DFT results

Q: What does ωB97M-V//r2SCAN+rVV10 give for H2 adsorbed on a full inhibitor layer of bis(dimethylamino)dimethylsilane (bound by SiMe2(NMe2)2 + H* → SiC4H12N* + C2H7N; 0.7 per nm²) on methylated amorphous SiO₂ with 2.8 × 10¹⁴ Si-CH₃/cm² and 1.4 × 10¹⁴ OH/cm² (SiOCH model) (supercell area of 1.45 nm²) (remark: r2SCAN+rVV10 missed its lab check on layers' densities and losses; one patch of a glass that a learned potential made; the slab may have a lower form)?
A: The adsorption energy for molecular (undissociated) adsorption, negative if favourable is -0.07 eV.